Computed values

When the etch step (*Si)2(*SiF)Si• + CH3F(g) → (*Si)2(*SiF)SiF + CH3(g) (the dangling bond taking F from CH3F) on Si(100)(2×1)-F, one F atop each dimer atom (lateral cell area of 1.18 nm²) is calculated with r2SCAN+rVV10 (remark: this method missed its lab check on barriers; a higher saddle may lie on the way; a lower path may exist; a structure isn't fully relaxed; its electronic state is in doubt; semilocal DFT tends to lower or remove radicals' barriers), the E_a from the adsorbed state is 0.67 eV, the saddle-point energy relative to the separated reactants is 0.21 eV, the reverse activation barrier relative to the adsorbed products is 1.33 eV and the effective barrier including desorption, defined as the largest rise from any state to a later state is 0.67 eV. We ran rev-vdW-DF2//r2SCAN+rVV10 on the reaction Si3H8(g) + H* → SiH3* + Si2H6(g) (exchange with a surface group; the molecule's Si atom gives one of its own H atoms to the leaving group, and takes the surface's) at a surface Si atom on H-terminated Si0.5Ge0.5(001)-(2×1) at the in-plane lattice parameter of Si (−2.0% strain) (2.36 nm² slab cell) (remark: not checked against measurements; a higher saddle may lie on the way; one random arrangement of the alloy) and found that its E_a from the adsorbed state is 1.83 eV, its ΔE_TS with reactants at infinite separation as reference is 1.39 eV, its E_a,rev (from adsorbed products) is 1.85 eV and its energetic span of the reaction path, desorption included (largest rise from any state to a later one) is 1.83 eV. We ran r2SCAN+rVV10 on the ligand transfer F* + Ga(CH3)3 → CH3* + GaF(CH3)2, which hands CH3 to a top Si atom (originally bonded to 3 O and 1 F) on α-cristobalite SiO2(101) with 4.9 × 10¹⁴ F atoms per cm² (lateral cell area of 1.63 nm²) (remark: this method missed its lab check on barriers) and found that its E_a from the adsorbed state is 1.01 eV, its saddle-point energy relative to the separated reactants is 0.58 eV, its reverse activation barrier relative to the adsorbed products is 0.97 eV and its effective barrier including desorption, defined as the largest rise from any state to a later state is 1.01 eV. We ran rev-vdW-DF2//r2SCAN+rVV10 on the reaction butanal → C4H7O* + H* (as an enolate) on amorphous MoO3 with 4.1 OH per nm² (a model of molybdenum's native oxide) (1.46 nm² cell) (remark: r2SCAN+rVV10 missed its lab check on barriers; one patch of a glass that a learned potential made) and found that its activation barrier relative to the adsorbed state is 1.33 eV and its ΔE‡ relative to the separated reactants is 0.35 eV. When the reaction N-H* + Si2H6 → N-SiH2(SiH3)* + H2 on amorphous Si3N4 surface with 4.3 NH2 nm⁻² and 4.3 NH nm⁻² (lateral cell area: 1.16 nm²) is calculated with r2SCAN+rVV10 (remark: this method missed its lab check on barriers; a lower path may exist; its edge-sharing tetrahedra may be unusually reactive; one patch of a glass that a learned potential made; the slab has a lower form), the activation barrier relative to the adsorbed state is 1.35 eV and the ΔE‡ relative to the separated reactants is 0.86 eV. When the reaction H* + H* → H2(g) (recombinative desorption) at the two atoms of one dimer (Si-H and Si-H) on H-terminated Si(001)-(2×1) with one subsurface C atom directly below the reaction site (2.36 nm² slab cell) is calculated with HSE06-D3(BJ)//r2SCAN+rVV10 with a ωB97M-V cluster correction (remark: r2SCAN+rVV10 missed its lab check on barriers), the activation energy E_a is 2.84 eV and the E_a,rev (from adsorbed products) is 0.58 eV. When the reaction Ru(EtCp)(dmpd) → C14H19Ru* + H* (by C-H scission; Ru(EtCp)(dmpd) = (2,4-dimethylpentadienyl)(ethylcyclopentadienyl)ruthenium) on pristine Ru(0001) (lateral cell area: 1.01 nm²) is calculated with RPBE//r2SCAN+rVV10 (remark: r2SCAN+rVV10 missed its lab check on barriers; a lower path may exist; crowded by its periodic images; the adsorbed molecule has a nearly broken bond), the activation barrier relative to the adsorbed state is 0.75 eV.